Computed values

1. Pb4SnSe5 (space group R-3m): hybrid DFT (HSE06) lattice constant a 4.337 Å, lattice constant c 53.19 Å, density 7.718 g/cm³, mean distance to the nearest neighbour 3.061 Å, shortest distance from Sn to its first shell of neighbours 3.022 Å, longest distance from Sn to its first shell of neighbours 3.022 Å